DFT results

## ordered Al0.5Ga0.5P in P-3m1
r²SCAN+D3(BJ) results
density of states within about 0.2 eV of the Fermi energy: 0.287 states/eV per atom